DFT results

formula & space group & theory & average bond length from Sr to its 10 closest atoms [Å] \\
\hline
ordered Sr0.75Ca0.25PdP & Pmm2 & r2SCAN & 3.240 \\